Calculated properties

## C15 HfMo2(100) on chalcopyrite CaGeN2(001)
r²SCAN+rVV10 results
remark: this method failed a lab check: work of separation
work of separation: 4.35 J/m²

## Pd(001) on baddeleyite-structured HfO2(111)
r²SCAN+rVV10 results
remark: this method failed a lab check: a work of adhesion's change between two substrates
work of separation: 1.33 J/m²
work of adhesion (at most twice the metal's surface energy): 1.33 J/m²
contact angle: 112 degrees

## R-3m Y2C(10-14) on P-421c Pd4Se(001)
r²SCAN+rVV10 results
work of separation: 3.78 J/m²
shortest distance across: 2.10 Å
contact potential: -1.90 eV

## R-3m TlBiTe2(01-12) on P-4m2 AlInAs2(100) [zincblende (110)]
r²SCAN+rVV10 results
work of separation: 0.48 J/m²
shortest distance across: 2.62 Å
interface dipole: -0.15 eV